Q: What does HSE06 hybrid DFT give for a vacancy on an O site with Cl incorporated, near the interface of SiO$_2$ on Si(001) (structure model 2) (0.8 Å into the Si from interface 1) (remark: one site in one model; the passivant doesn't stay bonded at the defect; this method missed its lab check)?
A: The (+1/-1) charge transition level above the Si VBM is 0.70 eV.